Computed values

## Ga4Rh (001) surface (P-421c), 13.0 Å film
HSE12 results
theoretical band gap: 0.00 eV